Computed values

shorted metal-ferroelectric-metal structure of Pca2_1 Hf0.5Zr0.5O2(001) with Ti-terminated TiN(111) as top and bottom electrodes, 8 cation planes thick, ordered alloy, rock-salt TiN strained to fit the film, abrupt single-domain model, polarization counted from cubic fluorite, polarized from bottom to top, with one O vacancy in the outermost layer at the top interface, one per 79 Å², neutral cell, planes counted from the interface that the polarization points away from by r²SCAN+rVV10 (remark: not checked against measurements; the film became distorted at an interface) -> out-of-plane polar cation-anion offset in cation plane 2 0.25 Å, out-of-plane polar cation-anion offset in cation plane 3 0.26 Å, out-of-plane polar cation-anion offset in cation plane 4 0.27 Å, out-of-plane polar cation-anion offset in cation plane 5 0.26 Å, out-of-plane polar cation-anion offset in cation plane 6 0.26 Å, out-of-plane polar cation-anion offset in cation plane 7 0.17 Å
short-circuited Mo(110)/Pca2_1-Hf0.5Zr0.5O2(001)/Mo(110) heterostructure, 8 cation planes thick, ordered alloy, bcc Mo strained to fit the film, abrupt single-domain model, polarization counted from cubic fluorite, polarized from bottom to top, with one O vacancy between cation planes 2 and 3 from the bottom, on a site that is fourfold in the bulk, one per 79 Å², neutral cell, planes counted from the interface that the polarization points away from by r²SCAN+rVV10 (remark: not checked against measurements) -> out-of-plane polar cation-anion offset in cation plane 2 0.25 Å, out-of-plane polar cation-anion offset in cation plane 3 0.28 Å, out-of-plane polar cation-anion offset in cation plane 4 0.28 Å, out-of-plane polar cation-anion offset in cation plane 5 0.29 Å, out-of-plane polar cation-anion offset in cation plane 6 0.29 Å, out-of-plane polar cation-anion offset in cation plane 7 0.28 Å